Calculated properties

| crystal | case | theory | remark | D_0 [eV] |
|---|---|---|---|---|
| gas-phase dissociation SnMe3(GeH3) → SnMe3 + GeH3 | - | r2SCAN-D4//ωB97X-D3(BJ) | not checked against measurements | 2.64 |
| gas-phase dissociation SeEt2 → SeEt + C2H5 | - | ωB97M-V//ωB97X-D3(BJ) | not checked against measurements | 2.55 |
| bond scission in a free FSO3H molecule to form SO2F and OH | parent molecule: fluorosulfonic acid | r2SCAN-D4//ωB97X-D3(BJ) | not checked against measurements | 3.66 |
| reaction SiF3(NH2)(g) → SiF2(NH2)(g) + F(g) | - | B2GP-PLYP-D3(BJ)//ωB97X-D3(BJ) | not checked against measurements | 6.96 |